When In3NTe3 (space group P-62m, #189) (on the lattice of Sc3NTe3) is calculated with LDA, the DOS within ~0.2 eV of E_F is 0.523 states/eV per atom.